According to DFT-PBE, monoclinic ordered Mg0.5Cd0.5WO4 [P2] has an electron effective mass m* of 2.41 m_0. At the TPSS level, La2BiInO6 [P-6m2] shows an electron effective mass m* of 0.69 m_0. At the rev-vdW-DF2 level, monoclinic ordered Sn0.5Ge0.5S0.25Se0.5Te0.25 [Pm] (at p = 1.5 GPa) (remark: doubtful: the gap is so narrow that the bands may be inverted) shows an electron effective mass m* of 0.30 m_0. At the DFT-PBEsol level, β-quartz GeO2 [P6_222] shows an electron effective mass m* of 0.38 m_0. At the DFT (r2SCAN) level, cubic LiPb2ReO6 [Fm-3m] shows an electron effective mass m* of 0.75 m_0. At the DFT-PBE level, Sc2GeSiO7 [Cm] (on the lattice of In2GeSiO7) shows an electron effective mass m* of 2.43 m_0. According to DFT-PBE, tetragonal ordered Mg0.2Cd0.8S [I-4m2] has an electron effective mass m* of 0.17 m_0. According to WC, wurtzite AlN [P6_3mc] (-2.4% (10-10) biaxial strain, out-of-plane dimension fixed) has an electron effective mass m* of 0.31 m_0.